We ran r2SCAN+rVV10 on CsHg5Cl11 in C2/m and found that its formation energy is -1.05 eV atom⁻¹.

When Ac₂MgZrO₆ (actinium magnesium zirconium oxide) in R3̄ is calculated with r2SCAN meta-GGA, the formation energy is -3.59 eV atom⁻¹.

We ran r2SCAN meta-GGA on Au2Be2Si in I4/mmm and found that its formation energy is 0.11 eV atom⁻¹.

When PrLuO3 in Pnma is calculated with r2SCAN meta-GGA, the formation energy is -3.71 eV atom⁻¹.

We ran r2SCAN meta-GGA on LiScPd3 in Cmmm and found that its formation energy is -0.73 eV atom⁻¹.

When the Yb-In-Sn compound Yb₂InSn₂ in P4bm is calculated with r2SCAN meta-GGA, the formation energy is -0.62 eV atom⁻¹.

We ran r2SCAN+rVV10 on silver oxalate in P2₁/c and found that its formation energy is -0.86 eV atom⁻¹. Experimentally, it has a formation enthalpy of -669 kJ/mol for Ag2C2O4.

When RhSe (rhodium selenide) in P6₃/mmc is calculated with r2SCAN meta-GGA, the formation energy is -0.30 eV atom⁻¹.

When BaCaSnS₄ (barium calcium tin sulfide) in I4̄ is calculated with vdW-DF-cx, the formation energy is -1.40 eV atom⁻¹.

We ran r2SCAN meta-GGA on Zr3Rh5 in Cmcm and found that its formation energy is -0.86 eV atom⁻¹.

We ran HSE06 hybrid DFT on YCd2GaS4 in P-3m1 and found that its formation energy is -1.11 eV atom⁻¹.

We ran r2SCAN meta-GGA on LaTh₂Sb₃ (lanthanum thorium antimonide) in P3̄m1 and found that its formation energy is -1.26 eV atom⁻¹.

When Zr3Nb6Ge2C7 in P-3m1 is calculated with r2SCAN meta-GGA, the formation energy is -0.74 eV atom⁻¹.

When BLiO₁₂Si₅ in P2₁ is calculated with r2SCAN+rVV10, the formation energy is -2.90 eV atom⁻¹.

When ordered Na₁.₇₅Li₀.₂₅O in P4₂/mmc is calculated with r2SCAN meta-GGA, the formation energy is -1.40 eV atom⁻¹.

We ran GGA-PBEsol on SrLaTa2N5 in P4/mmm and found that its formation energy is -1.37 eV atom⁻¹.